Calculated properties

According to DFT (PBEsol), cubic ordered Hf0.75Zr0.25O2 (P-43m) has a static dielectric constant of 35.1.
At the r2SCAN meta-GGA level, ThNF (R-3m) shows a static dielectric constant of 18.7.
Experiment gives ZnO (P63mc) a static permittivity of 9 (300 K, bulk). At the DFT (PBEsol) level, zinc-blende ZnO (remark: doubtful: two programs disagree under PBEsol) shows a static dielectric constant of 12.2.
At the r2SCAN meta-GGA level, Ca2GeSe4 (Ama2) shows a static dielectric constant of 13.3.